Computed values

Within PET-OMat-S (machine-learned potential), a 2D sheet of Se4SnZr (No. 10) (1 layer) (remark: doubtful: it includes the strain energy of another functional's geometry) is found to have a formation energy per atom of -0.80 eV/atom. Within PBE+D3(BJ), S2SeSn2Te (No. 156) is found to have a density of states N(E) averaged over approximately EF ± 0.4 eV of 0.251 states/eV per atom. Al2GaInO6 (No. 146) was studied in PBEsol, where its crystallographic density Dx equals 5.727 g/cc, its average nearest-neighbour interatomic distance equals 1.910 Å, its unit-cell parameter a equals 5.019 Å, its c equals 13.34 Å, its average bond length from In to its 6 closest atoms equals 2.178 Å and its average bond length from Al to its 6 closest atoms equals 1.935 Å. Within SevenNet-0 (machine-learned potential), the point defect V_Ga⁰ (site 1 of 2) in AlAs2Ga (No. 1) (32-atom cell, from the pure elements) is found to have a ΔEf of 2.11 eV. Within r2SCAN, N6Nb3TaV2 (No. 156) is found to have a density of states N(E) averaged over approximately EF ± 0.4 eV of 0.143 states/eV per atom. Within LDA, a neutral Zn-on-W antisite in Ba2ZnWO6 (Fm-3m) (40-atom cell) is found to have a theoretical width of the largest electronic gap close to EF of 2.744 eV and a theoretical energy separation between the highest filled and lowest empty states of 0.000 eV. chalcopyrite silver indium disulfide (110) (No. 122) (8.4 Å film) was studied in PBE, where its surface energy γ equals 0.34 J/m2. Within HSE03, C2SiTi (11-20) (No. 160) (8.0 Å film) is found to have a theoretical lowest direct bandgap of 1.361 eV. Within PBE+D3, a neutral Cd-on-Mg antisite in MgCd3Te4 (P3m1) (32-atom cell, from the pure elements) (remark: doubtful: it includes the strain energy of another functional's geometry) is found to have a ΔEf of 0.82 eV. The point defect Sn_Al in vanadium aluminium carbide MAX phase (1 in 8) was studied in r2SCAN, where its density of states N(E) averaged over approximately EF ± 0.4 eV equals 0.563 states/eV per atom. Within LDA, BaSrBi (I4/mmm) (remark: doubtful: it includes the strain energy of another functional's geometry) is found to have a formation energy per atom of -0.87 eV/atom. Within LDA, AlIn2O6Sc (No. 8) is found to have an average bond length from In to its 4 closest atoms of 2.080 Å. Within PBE, CaPd3Zn2 (No. 191) is found to have a cell volume per atom of 18.2 Å3/atom. Within PET-OMat-S (machine-learned potential), TiAuCu2 (P4/mmm) is found to have a Voigt–Reuss–Hill shear modulus of 35.32 GPa, an E_VRH of 97.49 GPa, a stiffness matrix element C11 of 147.5 GPa, a stiffness matrix element C12 of 138.5 GPa, a stiffness matrix element C13 of 117.6 GPa and a stiffness matrix element C33 of 177.1 GPa. Within PBE, C10GeSi8Sn (No. 1) (remark: doubtful) is found to have a directional harmonic mean hole mass ⟨1/mh*⟩⁻¹ of 0.519 m0. ReSi4Ta (No. 12) was studied in WC (remark: doubtful: it includes the strain energy of another functional's geometry), where its formation energy per atom equals -0.47 eV/atom.